DFT results

[HSEsol] rhombohedral Mg4Au2In (R-3m): calculated VBM–CBM gap = 0.00 eV
[PBEsol+DMFT] tetragonal CaRhGe3 (I4mm): calculated VBM–CBM gap = 0.00 eV
[GGA-PBEsol] RbBH4 (F-43m), on the lattice of CsBH4: calculated VBM–CBM gap = 5.71 eV
[MS-PBEl] orthorhombic ordered YIn1.5Al1.5 (Pmmm): calculated VBM–CBM gap = 0.00 eV
[HSEsol] monoclinic PbCd2SeTe2 (Cm), +1.5% uniaxial strain along [010], other dimensions held: calculated VBM–CBM gap = 1.80 eV
[HSE] tetragonal ScPt2Zn (I4/mmm), -2.25% uniaxial strain along [100], other dimensions held: calculated VBM–CBM gap = 0.00 eV
[PBEsol+SOC] cubic Nb3Pd (Pm-3n): calculated VBM–CBM gap = 0.00 eV
[MS1] tetragonal Pd3Ge (I4/mcm): calculated VBM–CBM gap = 0.00 eV
[HSE] CuCdAlS3 (Cm): calculated VBM–CBM gap = 1.93 eV
[r²SCAN] GaAl4P5 (I-4m2): calculated VBM–CBM gap = 1.90 eV
[optPBE-vdW] orthorhombic diyttrium carbide (Cmcm): calculated VBM–CBM gap = 0.00 eV; vs observed: Y2C (R-3m): band gap = 0 eV (metallic, no gap)
[N12-SX] tetragonal Rb2ScCl5 (P4/mmm), on the lattice of Cs2ScCl5: calculated VBM–CBM gap = 5.03 eV
[HISS+SOC] AlAsSiSe (P3m1), +1% uniaxial strain along [11-20]: calculated VBM–CBM gap = 1.84 eV
[DFT-LDA] 3R-tungsten disulfide (R3m), +3.6% uniaxial strain along [11-20]: calculated VBM–CBM gap = 0.87 eV; vs observed: unstrained WS2 (3R, R3m): optical gap = 2.07 eV
[DFT-LDA] cubic NbTa2Mo (F-43m), on the lattice of NbW2Mo: calculated VBM–CBM gap = 0.00 eV
[HSE] monoclinic Sr2LaNbO6 (C2/m): calculated VBM–CBM gap = 4.66 eV